Simulation summary

When interstitial Ga in InGaZnO4 (P2/m) (with its cations ordered, net spin 1 μB at charge +2 and 0 μB at charge +1, in a metastable form at charge +2) is calculated with HISS + one-dimensional multiphonon theory with HSE06 coupling (remark: one charge is never the lowest (negative U); the same atoms are lower as another defect; near or past the s-wave limit, so it only shows fast capture; such values missed their lab check badly, and real capture can be far faster), the σ_n (direct multiphonon, 300 K, q = +2) is 7.3e-12 cm².
We ran LC-ωPBE-D3(BJ)/SMD//B3LYP-D4 with no outer waters and a literature proton hydration energy on the aqueous equilibrium [CoF5(H2O)]²⁻ ⇌ [CoF5(OH)]³⁻ + H⁺ (remark: the same calculation in ωB97M-V/SMD missed its lab check; the method's mean absolute error on like measurements is 4.1 log units; a species may have a lower form) and found that its acid ionization constant (pK_a) at 25 °C is 15.0.
When the reaction Rh(CH2CHCHCH2)(Cp)* → Rh(Cp)* + CH2CHCHCH2* on Rh(211) is calculated with optB88-vdW//rev-vdW-DF2 (remark: the same calculation in rev-vdW-DF2 missed its lab check; DFT didn't follow the whole path), the E_TS − E_IS, with the adsorbed reactant as initial state is 0.09 eV and the apparent activation energy relative to the gas-phase reactant is -3.70 eV.
When amorphous indium zinc oxide (In:Zn = 1:3 in atomic ratio) with interstitial oxygen (at a site where it rests at charge 0 as a peroxide ion, with O bonded to Zn at 1.99 Å, In at 2.20 Å, In at 2.52 Å, and O bonded to Zn at 1.95 Å, In at 2.14 Å) is calculated with HISS (remark: a learned potential made the glass; not checked against measurements, and a related check on crystals missed; a single hole may be bound too weakly; one site in one model), the (0/-) acceptor level below the conduction band is 0.52 eV, the (-/2-) double acceptor level below the conduction band is 1.07 eV, the acceptor ionization energy (0/-) is 2.52 eV and the (-/2-) double acceptor level above the valence band is 1.97 eV.
When gaseous Ir(CO)4 (name: tetracarbonyliridium) is calculated with ωB97M-V without VV10//ωB97X-D3(BJ), the electric dipole moment is 0.00 D.
We ran HSE06 hybrid DFT on V_N-mediated O_N diffusion in GaN (path: the lowest for long-range travel within one plane, charge +2) (remark: the pair may not be bound; not checked against measurements) and found that its migration barrier is 4.10 eV.
We ran transition-state theory on rev-vdW-DF2//r2SCAN+rVV10 on the ligand transfer F* + Hhfac → hfac* + HF, which hands hfac to a top Al atom (originally bonded to 6 F) on α-AlF3(01-12) at its sixfold site (1.92 nm² cell) (remark: r2SCAN+rVV10 missed its lab check on barriers) and found that its log10 of the first-order rate constant in s⁻¹ for reaction of the adsorbed reactant at 150 °C is -3.6, its log10 of the first-order rate constant in s⁻¹ for reaction of the adsorbed reactant at 250 °C is -0.3 and its log10 of the first-order rate constant in s⁻¹ for reaction of the adsorbed reactant at 350 °C is 1.9.
We ran optB88-vdW//rev-vdW-DF2 on the reaction HCl* + O* → OH* + Cl* on Mo/N-terminated β-Mo2N(001) (remark: the same calculation in rev-vdW-DF2 missed its lab check; no saddle, as the path falls straight to the products; the top lies below the separated reactants or products) and found that its proposed-path barrier height with the reactants adsorbed far apart as the zero of energy is -0.49 eV.
When BuOH adsorbed on diamond(100)-(2×1), with one H on each dimer atom (molecularly adsorbed at 0.99 per nm²) is calculated with HSE06-D3//r2SCAN+rVV10 (remark: not checked against measurements), the energy of adsorption, negative when adsorption is favorable is -0.40 eV.
We ran r2SCAN meta-GGA on an O atom (bonded to 3 Ga; 3.71 Å from the defect) at an O vacancy (charge +2; the missing O was bonded to 4 In; nearest metals In at 2.4 Å, In at 2.6 Å, In at 2.6 Å, In at 2.7 Å and Ga at 3.8 Å) in amorphous indium gallium zinc oxide with an atomic ratio of In:Ga:Zn = 3:2:1 (remark: not checked against measurements; a learned potential made the glass; without the cell's charged background, about 0.2 eV higher per unit of positive charge; with the core hole its sign may differ) and found that its O 1s BE shift (initial state only) vs. mean O BE of the defect-free film is 0.38 eV and its change in the atom's initial-state O 1s binding energy on introducing the defect is -0.07 eV.
We ran harmonic transition-state theory on RPBE//rev-vdW-DF2 on the reaction H2O* + Cl* → HCl* + OH* on Al-terminated RuAl(100) and found that its log10 of the reverse rate coefficient in s⁻¹ per surface site at 300 °C, for unit coverages of the reacting species is 12.4.
We ran r2SCAN on r2SCAN+rVV10 geometries on a free-standing (101) film of 3 cation layers cut from polar orthorhombic (Pca21) ZrO2 (polar axis c, bare, faces named by its polarization as cut) (remark: not checked against measurements; the film left that phase as it relaxed, and what it became depends on the search) and found that its surface excess energy per unit area relative to the parent crystal, averaged over both sides is 1.571 J m-2, its relative energy with the bulk monoclinic (P21/c) phase set to zero is 1261.7 meV per cation and its E_vac(P+ face) − E_vac(P− face) is 0.00 eV.
We ran r2SCAN+rVV10//rev-vdW-DF2 on cleavage of iodine from surface-bound SiI3, with SiI2 and I both staying adsorbed, on NiSi2(111) terminated by silicon (remark: the same calculation in rev-vdW-DF2 missed its lab check; an earlier saddle may be higher; no saddle was found on the path; a reactant or product has no intact minimum) and found that its barrier along the proposed path, relative to the adsorbed reactant is 0.29 eV.
We ran r2SCAN+rVV10 on the band of the twist of NH2 bonded to two Si (mixed with the Mo-N stretch of N bonded to Mo and Si; the higher in wavenumber of 2 such; one mode per cell) at the reacting site after the step N-MoF5* + N2H4 → N-MoF4(NHNH2)* + HF (earlier: MoF6 binds at N-H and loses F as HF; one surface proton had also moved) on β-Si3N4(0001) with NH2 and NH coverages of 6.0 and 6.0 nm⁻² (in-plane cell area of 1.5 nm²) (remark: not checked against measurements; the product may have lower forms) and found that its infrared intensity per cell for polarization perpendicular to the surface is 67 km/mol.
We ran optB86b-vdW on a parallel bilayer of H-MoTe2 in AbA BcB stacking (at -1% biaxial strain, sites lettered from the bottom, anions in capitals) (remark: not checked against measurements) and found that its E_v vs. top-surface vacuum level is -4.996 eV and its conduction-band minimum (CBM) measured from the upper-surface vacuum level is -4.021 eV.
We ran r2SCAN meta-GGA on Pca2₁ HfO2 with 6.25% Sc on cation sites, compensated by vacancies on 1.56% of O sites ((111) thin film under -3% biaxial strain, one quasirandom Hf30Sc2O63 supercell) (remark: not checked against measurements) and found that its a lattice parameter is 5.167 Å, its unit-cell parameter b is 4.975 Å and its lattice parameter c is 5.034 Å.
We ran transition-state theory on optB88-vdW//r2SCAN+rVV10 on the reaction MoOCl4 → MoOCl3* + Cl* at a full inhibitor layer of aniline (bound by aniline → C6H6N* + ½ H2; 4.5 per nm²) on clean (100) surface of TiN (10 Pa gas pressure, 1.78 nm² cell) (remark: not checked against measurements; an unconfirmed saddle; its electronic state is in doubt; other bonds change too; the adsorbed precursor is ionized, so this holds only at about one per cell; the product can fall back, so it assumes a further step that takes 1 s; the top may be a constrained point on the way into the layer; with estimated vibrations) and found that its common logarithm of the net per-site reaction rate in s⁻¹ at 250 °C, competition from other reactions ignored is -7.1, its common logarithm of the net per-site reaction rate in s⁻¹ at 400 °C, competition from other reactions ignored is -8.7 and its common logarithm of the net per-site reaction rate in s⁻¹ at 550 °C, competition from other reactions ignored is -9.7.
We ran optB88-vdW//rev-vdW-DF2 on titanium–ligand bond scission Ti(N(CH3)2)* → Ti* + N(CH3)2* on Si/Ti-terminated Ti5Si3(0001) (remark: the same calculation in rev-vdW-DF2 missed its lab check; the program warned about an electronic state) and found that its E_TS − E_IS, with the adsorbed reactant as initial state is 0.60 eV.
We ran r2SCAN-D4//PBE0-D3(BJ) on the gas-phase reaction TeH(NiPr2) → TeH(NHiPr) + propene (remark: not checked against measurements) and found that its reaction enthalpy change, ΔH_rxn (298 K) is 64.0 kJ/mol.
When the gas-phase reaction Zr(NMe2)3(OiPr) → Zr(NMe2)3(OH) + propene is calculated with r2SCAN-D4//PBE0-D3(BJ) (remark: not checked against measurements), the one-step activation enthalpy at 298 K is 247.0 kJ/mol.
We ran r2SCAN-D4/SMD//B3LYP-D4 with 12 explicit outer waters on the aqueous half-reaction [CrO2F3]⁻ + H2O + 3 H⁺ + 3 e⁻ ⇌ [CrF3(OH)(H2O)2]⁻ (remark: the method's mean absolute error on like measurements is 0.30 V) and found that its standard reduction potential vs. SHE is 1.29 V.
We ran ωB97M-V/SMD//B3LYP-D4 with no outer waters on the formation of [Ni(C2H3N3)(H2O)5]²⁺ from [Ni(H2O)6]²⁺ and C2H3N3 in aqueous solution with release of H2O (ligand, in any protonation state: 1,2,3-triazole) (remark: this method missed its lab check; the method's mean absolute error on like measurements is 8.1 log units; a structure keeps a stray imaginary mode) and found that its log K for binding at 25 °C is 2.1 and its standard Gibbs free energy of reaction at 25 °C is -12.1 kJ/mol.
When subsurface interstitial H under the Ir(100) surface (1.7 H atoms/nm², most stable site up to 2.15 Å deep) is calculated with r2SCAN+rVV10 on rescaled rev-vdW-DF2 geometries (remark: the same calculation in rev-vdW-DF2 missed its lab check on pure metals; the real surface reconstructs, unlike this one; reference state: not fully relaxed), the ΔE relative to on-surface H is 1.86 eV.
We ran LAK on r2SCAN geometries on an O atom (neighbours Ga at 1.87 Å (which has 3 O), Ga at 1.92 Å (4 O), In at 2.19 Å (5 O); 2.37 Å from the defect) at an O vacancy (charge +1; the missing O was bonded to 1 In and 3 Ga; nearest metals Ga at 1.9 Å, Ga at 2.2 Å, Ga at 2.3 Å, In at 2.5 Å and Ga at 3.4 Å) in amorphous In-Ga oxide (In:Ga = 1:5) (remark: a learned potential made the glass; this form is never the stable one in HSE06) and found that its l = 0 component of the spin population in the atom's PAW augmentation sphere is 0.009 electrons and its spin-up minus spin-down p occupancy of the atom's PAW sphere is 0.050 electrons.